First-principles data

formula; symmetry; case; method; configuration coordinate displacement ΔQ for the 0/-1 transition [amu^½ Å]; largest atom displacement on changing charge state, 0/-1 [angstrom]
monoclinic HfO2; P21/c; interstitial Fe, net spin 2 μB at charge 0 and 1 μB at charge -1; HSE06; 3.74; 0.30